Simulation summary

According to DFT-PBEsol, the (001) surface of RhNi5Cu6 (P2/m) (6.1 Å film) has a surface formation energy of 2.01 J/m^2.

At the r2SCAN+SOC level, IrTe₅(010) (C2/m) (10.2 Å slab) (remark: doubtful: it includes the strain energy of another functional's geometry) shows a surface formation energy of 0.55 J/m^2.

According to SevenNet-0 (machine-learned potential), OZr₃(101̄0) (R3̄c) (4.8 Å slab) has a surface formation energy of 1.58 J/m^2.

At the MACE-MPA-0+D3(BJ) (machine-learned potential) level, K₂PbSe₄Sn₂(010) (C2/m) (4.2 Å slab) shows a surface formation energy of 0.39 J/m^2.

According to DFT-HSE06, Ba₂LaRh(100) (P4/nmm) (8.2 Å slab) (remark: doubtful: it includes the strain energy of another functional's geometry) has a surface formation energy of 0.55 J/m^2.

According to DFT-HSE06, Al₄PdY₅(110) (P4/mmm) (5.0 Å slab) (remark: doubtful: it includes the strain energy of another functional's geometry) has a surface formation energy of 1.13 J/m^2.

At the DFT-PBEsol level, LaSc₅Zn₄(110) (P4/mmm) (9.4 Å slab) shows a surface formation energy of 1.31 J/m^2.

At the PET-OMAD-S (machine-learned potential) level, Br₄Cs₂I₂Tc(100) (I4/mmm) (3.9 Å slab) shows a surface formation energy of 0.12 J/m^2.

According to HSE12s, PtRh(110) (I4₁/amd) (5.4 Å slab) (remark: doubtful: it includes the strain energy of another functional's geometry) has a surface formation energy of 2.45 J/m^2.

According to DFT-r2SCAN, the (100) surface of CeRuSi3 (I4mm) (6.2 Å film) has a surface formation energy of 1.49 J/m^2.

According to DFT-r2SCAN, the (10-10) surface of ThNF (R-3m) (5.7 Å film) has a surface formation energy of 1.53 J/m^2.

At the AM05 level, CsF₆I(112̄0) (R3̄) (16.2 Å slab) (remark: doubtful: it includes the strain energy of another functional's geometry) shows a surface formation energy of 0.30 J/m^2.